{"compound": "bare α-quartz SiO2(0001), closed by siloxane bridges", "system": "band of the Si-O stretch of O bonded to Hf and Si (mixed with the motion of the slab's own bonds; one mode per cell) at the reacting site after the step HfCl4 → HfCl3* + Cl*, cell area 1.4 nm²", "method": "rev-vdW-DF2", "remark": "the product may have lower forms", "average length of the bonds undergoing the stretching vibration [Å]": 1.619}